Calculations on In4Cu4BiSb3 (P-43m) with DFT (PBEsol) yield an energy of mixing from InCuSb and InCuBi in the F-43m structure of 0.475 meV/atom.